## orthorhombic BrCl (bromine monochloride) [Cmcm], -0.5% equibiaxial strain in (100)
PBEsol+D4 results
remark: doubtful: it relaxed to a cell whose proportions differ from the given one's by over 8%
lowest optical phonon at the zone centre (negative if imaginary): 46.61 cm⁻¹

## SrMgAu2Sn2 [P-3m1]
GGA-PBEsol results
lowest optical phonon at the zone centre (negative if imaginary): 38.24 cm⁻¹

## Zr3Nb2MoN6 [P3m1]
MACE-MPA-0 (machine-learned potential) results
lowest optical phonon at the zone centre (negative if imaginary): 45.17 cm⁻¹

## tetragonal ordered Mg0.4Zn0.6Te [I-4m2]
GGA-PBEsol results
lowest optical phonon at the zone centre (negative if imaginary): 31.47 cm⁻¹
mean electronic relative permittivity: 7.514
long-wavelength refractive index (mean over directions): 2.741
birefringence (extraordinary less ordinary index): -0.039